crystal & symmetry & method & remark & result & observed \\
\hline
trigonal Sn$_{4}$NdSb$_{4}$ & P$\bar{3}$m1 & r2SCAN+rVV10 & - & density 6.73 g/cm³; states at Fermi level 0.289 per eV per atom & - \\
orthorhombic RbPbF$_{3}$ (rubidium lead fluoride) & Pnma & r2SCAN meta-GGA & - & volume 19 Å³/atom & - \\
WMoI2Br4 & Pmma & r2SCAN+U & - & largest atomic moment 2.29 μB; magnetisation 0.00 T; lead of parallel spins over the best other order -130 meV per magnetic atom & - \\
tetragonal WCdBa$_{2}$O$_{6}$ & I4/m & HSE06 hybrid DFT & - & volume 15 Å³/atom & - \\
orthorhombic HgGa$_{2}$Te$_{4}$ (mercury gallium telluride) & Cmce & r2SCAN+rVV10 & - & density 6.14 g/cm³; cohesive energy 2.70 eV/atom & HgGa2Te4 (I-4): density 6.42 g/cm³ (direct experimental density, not x-ray) \\
tetragonal NaPbO$_{2}$H & P4/nmm & r2SCAN+rVV10 & - & volume 14 Å³/atom & - \\
triclinic Co$_{2}$Na$_{3}$KO$_{6}$ & P1 & r2SCAN meta-GGA & - & largest atomic moment 2.80 μB; magnetisation 0.00 T; lead of parallel spins over the best other order -306 meV per magnetic atom & - \\
SrInGe & P63/mmc & r2SCAN meta-GGA & - & formation energy -0.6 eV/atom & - \\
cubic Be$_{4}$MoNb & F$\bar{4}$3m & r2SCAN meta-GGA & - & volume 11 Å³/atom & - \\
monoclinic HgAgAsSe$_{3}$ & Cc & r2SCAN+rVV10 & - & shear modulus 15 GPa; Young's modulus 40 GPa & - \\
monoclinic AuLuS$_{2}$ & P2$_{1}$/c & r2SCAN meta-GGA & - & bulk modulus 56 GPa & - \\
rhombohedral PdF$_{4}$ (palladium tetrafluoride) & R$\bar{3}$ & r2SCAN meta-GGA & - & density 4.78 g/cm³; energy above competing phases 115 meV/atom; cohesive energy 2.77 eV/atom & - \\
orthorhombic CoCsO$_{2}$ & Pna2$_{1}$ & r2SCAN+U & - & density 5.14 g/cm³; energy above competing phases 27 meV/atom & - \\
monoclinic PtBrCl & P2$_{1}$ & r2SCAN+rVV10 & - & volume 24 Å³/atom & - \\
Fe4O3Br6 & R3m & DFT (PBE) & - & formation energy -0.7 eV/atom & - \\
triclinic V$_{9}$O$_{10}$ & P$\bar{1}$ & r2SCAN+U & - & formation energy -2.2 eV/atom & - \\
trigonal Nb$_{2}$Sc$_{3}$Li$_{3}$C$_{4}$ & P$\bar{3}$m1 & r2SCAN meta-GGA & - & shear modulus 37 GPa; Young's modulus 93 GPa & - \\
orthorhombic VOBr$_{2}$ (vanadium oxydibromide) & Imm2 & r2SCANh & - & band gap by r2SCANh 2.24 eV; excess of the least direct gap over the band gap by r2SCANh 0.01 eV & - \\
orthorhombic NiBaAs$_{2}$ & Cmcm & r2SCAN meta-GGA & - & formation energy -0.8 eV/atom & - \\
cubic Ga$_{3}$Li & Pm$\bar{3}$m & r2SCAN meta-GGA & - & formation energy -0.2 eV/atom & - \\
monoclinic TiCu$_{2}$O$_{3}$ & C2/m & HSE06 hybrid DFT & - & formation energy -1.8 eV/atom & - \\
orthorhombic CrOF & Pmmn & r2SCAN+rVV10 & - & density 4.51 g/cm³; energy above competing phases 49 meV/atom; cohesive energy 5.22 eV/atom & - \\
ScVGe & P4/nmm & DFT (PBEsol) & the magnetic order is undecided & net magnetic moment 0.1 μB/atom & - \\
tetragonal Sm$_{2}$SrSe$_{4}$ & I$\bar{4}$2d & r2SCAN+rVV10 & 4f levels left out & calculated least direct gap 2.12 eV & - \\